DFT-r2SCAN gives Mn2Th4Sb3N4 (I4/mmm) a formation energy of -1.44 eV/atom.

DFT-r2SCAN gives orthorhombic cobalt phosphosulphide (Pmn2_1) a bulk modulus of 158 GPa.

r2SCAN+rVV10 gives zinc-blende magnesium selenide a computed band gap of 3.31 eV. When MgSe (F-43m) is measured, the band gap is 4.05 eV (zinc blende, 300 K).

r2SCAN+rVV10 gives Cu2MgSiSe4 (Pmn21) a net magnetic moment of 0.00 μB/atom.